DFT results

Within HSE06+D3, trigonal TePCl (P3m1, #156) is found to have a single-crystal elastic constant C33 of 28.33 GPa, a single-crystal elastic constant C44 of 10.31 GPa and an isotropic Poisson ratio (VRH) of 0.227.
NiNa2CuO4 (P2/m) was studied in DFT-r2SCAN, where its average distance from the Na site to its 2 nearest neighbors equals 2.355 Å.
cubic H8P2ClF (F-43m, #216) was studied in DFT-HSE06, where its calculated minimum direct energy gap equals 6.300 eV.
Within DFT-HSE06, monoclinic Al3InP2SbAs (Cm, #8) ((100) plane strained biaxially by +2%) is found to have a calculated minimum direct energy gap of 1.435 eV, a harmonic mean of the directional hole effective masses of 0.245 m₀, an energy relative to the unstrained structure of 9.238 meV per atom and an avg. in-plane stress (+ = tension) of 2.970 GPa.